{"compound": "monoclinic MoCrSi2 (001)", "space_group": "P2_1, monoclinic", "system": "14.1 Å thick layer", "method": "LDA", "density of states within about 0.2 eV of the Fermi level [states/eV per atom]": 0.845}
{"compound": "PtNiSi2", "space_group": "Pmc21", "system": "(010) surface, 17.3 Å film", "method": "r²SCAN", "density of states within about 0.2 eV of the Fermi level [states/eV per atom]": 0.411}
{"compound": "orthorhombic Ag2PdSn (100)", "space_group": "Pmmn, orthorhombic", "system": "7.0 Å thick layer", "method": "r²SCAN", "density of states within about 0.2 eV of the Fermi level [states/eV per atom]": 0.399}
{"compound": "NiSn", "space_group": "Pnma", "system": "(001) surface, 8.7 Å film", "method": "LDA", "density of states within about 0.2 eV of the Fermi level [states/eV per atom]": 0.601}
{"compound": "T′-Nd2CuO4 (100)", "space_group": "I4/mmm, tetragonal", "system": "3.9 Å thick layer", "method": "GGA-PBE", "density of states within about 0.2 eV of the Fermi level [states/eV per atom]": 0.998, "spin polarisation near the Fermi level [%]": 71.45}
{"compound": "orthorhombic PtPdSi2 (010)", "space_group": "Pmn2_1, orthorhombic", "system": "11.1 Å thick layer", "method": "GGA-PBEsol", "density of states within about 0.2 eV of the Fermi level [states/eV per atom]": 0.307}
{"compound": "tetragonal NaScHgCd (110)", "space_group": "P4mm, tetragonal", "system": "7.4 Å thick layer", "method": "GGA-PBEsol", "density of states within about 0.2 eV of the Fermi level [states/eV per atom]": 0.995}
{"compound": "tetragonal IrPd2NiGe2 (001)", "space_group": "P-4m2, tetragonal", "system": "19.1 Å thick layer", "method": "r²SCAN", "density of states within about 0.2 eV of the Fermi level [states/eV per atom]": 0.403}
{"compound": "tetragonal RuCoAl2", "space_group": "P4/mmm, tetragonal", "method": "GGA-PBEsol", "density of states within about 0.2 eV of the Fermi level [states/eV per atom]": 0.537, "mean Fermi velocity [10⁵ m/s]": 4.067}
{"compound": "1T-TiSe2", "space_group": "P-3m1", "method": "PBE+D3(BJ)", "density of states within about 0.2 eV of the Fermi level [states/eV per atom]": 0.310, "mean Fermi velocity [10⁵ m/s]": 4.195}
{"compound": "tetragonal FeS", "method": "LDA", "density of states within about 0.2 eV of the Fermi level [states/eV per atom]": 0.549, "mean Fermi velocity [10⁵ m/s]": 3.083}
{"compound": "B2 PdCu", "space_group": "Pm-3m", "system": "(110) surface, 10.5 Å film", "method": "GGA-PBEsol", "remark": "doubtful", "density of states within about 0.2 eV of the Fermi level [states/eV per atom]": 0.752}
{"compound": "cubic ZrC (001)", "system": "14.0 Å thick layer", "method": "rVV10", "density of states within about 0.2 eV of the Fermi level [states/eV per atom]": 0.135}
{"compound": "ZrTaS2Se2", "space_group": "Pm", "system": "sheet, 3 layers", "method": "rev-vdW-DF2", "remark": "doubtful", "density of states within about 0.2 eV of the Fermi level [states/eV per atom]": 0.405}
{"compound": "beta1-NiZn", "space_group": "P4/mmm", "system": "(110) surface, 7.5 Å film", "method": "r²SCAN", "density of states within about 0.2 eV of the Fermi level [states/eV per atom]": 0.484}
{"compound": "tetragonal CuAuSn", "space_group": "I4/mmm, tetragonal", "method": "LDA (VWN)", "density of states within about 0.2 eV of the Fermi level [states/eV per atom]": 0.300}